hybrid DFT (HSE06) predicts that the (101̄0) surface of trigonal Ba₂In₆Sn intermetallic [P3̄m1] (thickness t = 11.7 Å) (remark: doubtful) has a near-Fermi-level density of states (DOS, window half-width ≈ 0.2 eV) of 0.440 states/eV per atom.

DFT (PBEsol) predicts that the (112̄0) surface of hexagonal MgTi₄InN₂ (magnesium titanium indium nitride) [P6̄m2] (thickness t = 4.6 Å) has a surface energy σ of 2.02 J/m2.

DFT (PBEsol) gives rhombohedral Ce₃InC (cerium indium carbide) [R3̄m] a near-Fermi-level density of states (DOS, window half-width ≈ 0.4 eV) of 3.002 states/eV per atom, a spin polarization ratio near the Fermi energy of 32.15 % and a largest local magnetic moment (spin contribution) of 0.384 μB.

TPSSh predicts that a neutral Se interstitial in HgZn3SSe3 [P1] (32-atom cell) has a computed largest energy gap near the Fermi level of 1.276 eV and a computed HOMO-LUMO energy gap ΔE_HL of 1.276 eV.

GAM gives orthorhombic Nb₆Fe₂CuNi intermetallic [Fmm2] (remark: doubtful: it includes the strain energy of another functional's geometry) an excess enthalpy over a mechanical mixture of Fmmm Nb₃FeCu and Fmmm Nb₃FeNi of 1.782 meV per atom.

DFT (r2SCAN) predicts that Ru_Co (site 1 of 2) in tetragonal Fe₅Co₃ intermetallic [P4/mmm] (1 out of 12) has a near-Fermi-level density of states (DOS, window half-width ≈ 0.4 eV) of 0.339 states/eV per atom, a spin polarization ratio near the Fermi energy of -16.70 %, a total spin moment m_s of the cell of 75.96 μB and a largest local magnetic moment (spin contribution) of 2.993 μB.

DFT (r2SCAN) predicts that the (101̄0) surface of hexagonal Cu₅Si (copper silicide) [P6̄2m] (thickness t = 7.6 Å) (remark: doubtful) has a WF of 4.46 eV.

DFT (r2SCAN) predicts that trigonal CoAu₂AgIn intermetallic [P3m1] has an a of 4.438 Å, a unit-cell edge length c of 5.540 Å, a crystal density of 11.87 g/cm3, a mean nearest-neighbor separation of 2.668 Å and a shortest interatomic distance of 2.587 Å.

r²SCAN+rVV10 gives Zn_Si in hexagonal CaNi₃Si₂ (calcium nickel silicide) [P6/mmm] (1 out of 12) (remark: doubtful: it includes the strain energy of another functional's geometry) a ΔE_sub of 0.86 eV.

DFT (r2SCAN) predicts that the (110) surface of tetragonal MnAgAl₂ intermetallic [P4/mmm] (thickness t = 9.8 Å) has a mean nearest-neighbor separation of 2.698 Å, a vertical distance between the film's topmost and bottommost nuclei of 8.248 Å and a shortest interatomic distance of 2.631 Å.

M06-SX gives v_Zn⁰ in tetragonal ordered Mg₀.₅Cd₀.₂₅Zn₀.₂₅O [P4̄m2] (calculated in a cell of 32 atoms) a computed largest energy gap near the Fermi level of 1.710 eV, a computed HOMO-LUMO energy gap ΔE_HL of 1.710 eV, a total spin moment m_s of the cell of 2 μB and a largest local magnetic moment (spin contribution) of 0.443 μB.

DFT (r2SCAN) gives v_Cu⁰ (site 1 of 2) in tetragonal Zr₄FeCu₃ intermetallic [P4/mmm] (relative to the pure elements, supercell of 32 atoms) an energy of formation of 1.22 eV.

r²SCAN+SOC predicts that Bi_Sn (site 2 of 4) in triclinic Sn₄GeSi₇ [P1] (1 out of 12) (remark: doubtful: it includes the strain energy of another functional's geometry) has a ΔE_sub of 0.96 eV.

HSEsol+SOC predicts that a slab cut parallel to the (101) plane of BaMg intermetallic (roughly 12 Å in thickness, outermost Ba sites occupied by Ca) has a WF of 2.97 eV.

OFR2 gives v_Hf⁰ (next to 5 Bi, 3 Hf and 1 Ti) in orthorhombic ordered Hf₀.₇₅Ti₀.₂₅Bi [Pmmn] (calculated in a cell of 32 atoms) a near-Fermi-level density of states (DOS, window half-width ≈ 0.4 eV) of 0.782 states/eV per atom.

DFT-LDA gives hexagonal Ca₂Cu₃Ge (calcium copper germanide) [P6₃/mmc] a near-Fermi-level density of states (DOS, window half-width ≈ 0.4 eV) of 0.400 states/eV per atom.